{"formula": "CaTaAs2", "sg": "R-3m", "xc": "r²SCAN+D3(BJ)-ATM+SOC", "average DOS within approximately ±0.4 eV of the Fermi level [states/eV per atom]": 0.437}
{"formula": "Zr2TaSi2", "sg": "P4/mbm", "case": "Bi substituting for Si, 12.5% Bi", "xc": "DFT-PBEsol", "remark": "doubtful: the average over energy may be far from the value at the Fermi level itself, and can even change the other way", "average DOS within approximately ±0.4 eV of the Fermi level [states/eV per atom]": 0.435}
{"formula": "V2W3N5", "sg": "P-6m2", "case": "neutral V-on-W antisite (site 2 of 2), 40-atom cell", "xc": "DFT-r2SCAN", "average DOS within approximately ±0.4 eV of the Fermi level [states/eV per atom]": 0.409}
{"formula": "rhombohedral Rh₃S₈", "sg": "R3̄, rhombohedral", "xc": "optB88-vdW", "average DOS within approximately ±0.4 eV of the Fermi level [states/eV per atom]": 0.351}
{"formula": "orthorhombic UWB₄", "sg": "Cmmm, orthorhombic", "xc": "MS0", "average DOS within approximately ±0.4 eV of the Fermi level [states/eV per atom]": 0.749, "spin polarization near E_F [%]": 16.60}
{"formula": "cubic VIr₇", "sg": "Fm3̄m, cubic", "case": "Oᵢ (q = 0), simulation box of 32 atoms", "xc": "DFT-HSE06", "average DOS within approximately ±0.4 eV of the Fermi level [states/eV per atom]": 0.547}
{"formula": "Ag4Cu3", "sg": "I4mm", "case": "neutral Cu vacancy (site 2 of 3), 35-atom cell", "xc": "DFT-r2SCAN", "average DOS within approximately ±0.4 eV of the Fermi level [states/eV per atom]": 0.275}
{"formula": "monoclinic Ni₂AgSn₄", "sg": "C2/m, monoclinic", "xc": "DFT-PBEsol", "average DOS within approximately ±0.4 eV of the Fermi level [states/eV per atom]": 0.372}
{"formula": "tetragonal Zr₂MoRh", "sg": "P4/mmm, tetragonal", "xc": "DFT-HSE06", "average DOS within approximately ±0.4 eV of the Fermi level [states/eV per atom]": 0.640}
{"formula": "orthorhombic Sc₅As₄S", "sg": "Immm, orthorhombic", "xc": "DFT-r2SCAN", "average DOS within approximately ±0.4 eV of the Fermi level [states/eV per atom]": 0.218}
{"formula": "rhombohedral TiNb₃C₂N₂", "sg": "R3m, rhombohedral", "xc": "OFR2", "average DOS within approximately ±0.4 eV of the Fermi level [states/eV per atom]": 0.331}
{"formula": "hexagonal MgLaAg", "sg": "P6̄2m, hexagonal", "case": "Pd(Ag) (6-fold site), 1 out of 9", "xc": "SG4", "average DOS within approximately ±0.4 eV of the Fermi level [states/eV per atom]": 0.977}
{"formula": "bcc Nb", "xc": "optPBE-vdW", "average DOS within approximately ±0.4 eV of the Fermi level [states/eV per atom]": 1.469}
{"formula": "Sc2GeTe", "sg": "R-3m", "case": "neutral O interstitial, 28-atom cell", "xc": "r²SCAN-L", "average DOS within approximately ±0.4 eV of the Fermi level [states/eV per atom]": 0.192}
{"formula": "2H-NbS2", "sg": "P63/mmc", "case": "P substituting for S, 25% P", "xc": "DFT (LDA)", "average DOS within approximately ±0.4 eV of the Fermi level [states/eV per atom]": 0.455}
{"formula": "tetragonal Ti₂VMo₅", "sg": "I4/mmm, tetragonal", "case": "Ta(V), 1 out of 4", "xc": "DFT-r2SCAN", "average DOS within approximately ±0.4 eV of the Fermi level [states/eV per atom]": 1.010}
{"formula": "orthorhombic ordered Hf₂.₅Ti₂.₅Ge₃", "sg": "Amm2, orthorhombic", "case": "v(Hf) (q = 0) (next to 5 Ge, 6 Hf and 4 Ti), simulation box of 32 atoms", "xc": "DFT-PBEsol", "average DOS within approximately ±0.4 eV of the Fermi level [states/eV per atom]": 0.607}
{"formula": "orthorhombic Ba₂Mg₆SiGe₂", "sg": "Amm2, orthorhombic", "xc": "DFT-PBEsol", "average DOS within approximately ±0.4 eV of the Fermi level [states/eV per atom]": 0.395, "E_mix (ref. Ba₂Mg₆Ge₃ and Ba₂Mg₆Si₃, both P6̄2m) [meV atom⁻¹]": -0.022}
{"formula": "orthorhombic MgRuAs", "sg": "Pnma, orthorhombic", "case": "Sn(As), 1 out of 8", "xc": "DFT-PBEsol", "average DOS within approximately ±0.4 eV of the Fermi level [states/eV per atom]": 0.429}
{"formula": "tetragonal SmRuGe", "sg": "P4/nmm, tetragonal", "xc": "DFT-PBEsol", "average DOS within approximately ±0.4 eV of the Fermi level [states/eV per atom]": 3.021, "spin polarization near E_F [%]": 86.26, "largest local magnetic moment (spin contribution) [μB]": 5.486}
{"formula": "tetragonal CoAgCu₆", "sg": "P4/mmm, tetragonal", "xc": "DFT-r2SCAN", "average DOS within approximately ±0.4 eV of the Fermi level [states/eV per atom]": 0.350, "spin polarization near E_F [%]": -21.60, "largest local magnetic moment (spin contribution) [μB]": 1.765}
{"formula": "hexagonal SrNiCuSi", "sg": "P6̄m2, hexagonal", "case": "Ni(Cu) (q = 0), simulation box of 32 atoms", "xc": "DFT-r2SCAN", "average DOS within approximately ±0.4 eV of the Fermi level [states/eV per atom]": 0.469}
{"formula": "YNiCu", "sg": "Pmma", "case": "neutral Y vacancy, 24-atom cell", "xc": "DFT (LDA)", "average DOS within approximately ±0.4 eV of the Fermi level [states/eV per atom]": 0.686}
{"formula": "monoclinic Ba₂SrPd₉", "sg": "C2/m, monoclinic", "case": "Baᵢ (q = 0), simulation box of 36 atoms", "xc": "DFT-r2SCAN", "average DOS within approximately ±0.4 eV of the Fermi level [states/eV per atom]": 0.542}
{"formula": "Ta3NbC2N2", "sg": "P3m1", "case": "neutral N vacancy (next to 1 Nb and 3 Ta), 32-atom cell", "xc": "DFT-r2SCAN", "average DOS within approximately ±0.4 eV of the Fermi level [states/eV per atom]": 0.445}
{"formula": "cubic BaIr₂", "sg": "P4₃32, cubic", "xc": "AM05", "average DOS within approximately ±0.4 eV of the Fermi level [states/eV per atom]": 0.620}
{"formula": "monoclinic CrTiTaC₃", "sg": "Cm, monoclinic", "case": "v(Ta) (q = 0) (site 1 of 2), simulation box of 24 atoms", "xc": "HSEsol", "average DOS within approximately ±0.4 eV of the Fermi level [states/eV per atom]": 0.233, "spin polarization near E_F [%]": -14.38, "net μ_spin per cell [μB]": 0.134, "largest local magnetic moment (spin contribution) [μB]": 1.755}
{"formula": "tetragonal Ti₂MoAl", "sg": "P4/mmm, tetragonal", "case": "v(Ti) (q = 0), simulation box of 32 atoms", "xc": "MS-B86bl", "average DOS within approximately ±0.4 eV of the Fermi level [states/eV per atom]": 0.786}
{"formula": "Au2Ag", "sg": "I41/amd", "case": "neutral Ag vacancy, 24-atom cell", "xc": "DFT-r2SCAN", "average DOS within approximately ±0.4 eV of the Fermi level [states/eV per atom]": 0.294}
{"formula": "monoclinic LaSc₃Al₈", "sg": "Cm, monoclinic", "case": "La(Sc) (q = 0) (next to 12 Al and 4 Sc), simulation box of 36 atoms", "xc": "DFT-PBEsol", "average DOS within approximately ±0.4 eV of the Fermi level [states/eV per atom]": 0.592}
{"formula": "monoclinic SrAg₉Zn₃", "sg": "C2/m, monoclinic", "case": "v(Zn) (q = 0) (10-fold site), simulation box of 26 atoms", "xc": "DFT-HSE06", "average DOS within approximately ±0.4 eV of the Fermi level [states/eV per atom]": 0.286}
{"formula": "trigonal CuMo₇N₈", "sg": "P3m1, trigonal", "case": "dopants far apart", "xc": "r²SCAN+SOC", "average DOS within approximately ±0.4 eV of the Fermi level [states/eV per atom]": 0.423}